| Compound | Symmetry | Theory | Remark | Result |
|---|---|---|---|---|
| Ti<sub>2</sub>Co<sub>3</sub>Si | No. 194 | PBEsol | - | B<sub>0</sub> 222 GPa |
| Ba<sub>2</sub>MgSO<sub>6</sub> | No. 225 | PBEsol | - | electron band mass 0.35 m_e |
| KSc<sub>2</sub>I<sub>6</sub> | No. 162 | optPBE-vdW | doubtful: it includes the strain energy of another functional's geometry | ΔH<sub>f</sub> -1.6 eV per atom |
| HfGa<sub>2</sub>F<sub>8</sub> | No. 12 | MGGAC | - | electron band mass 1.12 m_e |